{"formula": "low-density a-InGaZnO4 (ρ = 4.75 g/cm³)", "case": "O atom (bonded to 2 In and 1 Zn; 3.93 Å from the defect) at an O vacancy holding one H (charge -1; as H on metal; the missing O was bonded to 2 In, 1 Ga and 1 Zn; nearest metals Ga at 1.7 Å, Zn at 2.6 Å, In at 2.6 Å, In at 3.0 Å and Zn at 3.4 Å)", "xc": "r²SCAN", "remark": "not checked against measurements; a learned potential made the glass; it may ionize in a larger cell; metals trap two of the electrons, and in HSE06 such forms are almost never as stable as charge +1; includes a lasting rearrangement of the glass; without the cell's charged background, about 0.2 eV higher per unit of positive charge; with the core hole its sign may differ", "initial-state ΔBE(O 1s) vs. the O mean in the defect-free film [eV]": -0.05, "ΔE_B(O 1s, initial state) with respect to the same site in the defect-free cell [eV]": -0.01}